Simulation summary

Calculations on rhombohedral NaNbTe2 (R3m) with r2SCAN+rVV10 with independent particles and G0W0's gap (remark: on G0W0's gap) yield a theoretical maximum solar cell efficiency for a film 500 nm thick of 19.2 % and an absorption coefficient at 1064 nm of 5.52 per μm.
With r2SCAN+rVV10 with independent particles and G0W0's gap, we obtain for Nb3TeI7 (P3m1) (gap: G0W0, wavelength: 1064, thickness: 500) (remark: on G0W0's gap) a theoretical maximum solar cell efficiency for a film 500 nm thick of 29.6 %.